Computed values

- the gas-phase protolysis MoClF3 + HF → MoF4 + HCl: transition-state theory with Eckart tunneling on ωB97M-V//ωB97X-D3(BJ) (remark: this method missed its lab check on rates) log10 of the per-collision reaction probability at 100 °C in the high-pressure limit -8.6, log10 of the per-collision reaction probability at 200 °C in the high-pressure limit -7.6, log10 of the per-collision reaction probability at 300 °C in the high-pressure limit -6.9, log10 of the per-collision reaction probability at 400 °C in the high-pressure limit -6.5